Simulation summary

rev-vdW-DF2 gives adsorbed cyclo-CCCHCHCH on the (10-11) surface of ruthenium (remark: this method missed its lab check) a formation energy (against CH4(g) and H2(g)) of 4.51 eV.
r2SCAN+rVV10//rev-vdW-DF2 predicts that atomic H adsorbed on Mo(110) precovered with 10.7 H per nm² (1.12 nm² cell) (remark: the same calculation in rev-vdW-DF2 missed its lab check on clean surfaces) has a formation energy (against H2(g)) of -0.75 eV and a change in adsorption energy from the clean surface (positive if weaker) of 0.07 eV.